According to DFT (PBEsol), a (100)-oriented HfCo2Si2 surface (space group I4/mmm) (7.4 Å film) has a ⟨dNN⟩ of 2.322 angstrom, a distance between the top and bottom atomic planes of the slab of 5.883 angstrom and a shortest interatomic distance d_min of 2.184 angstrom.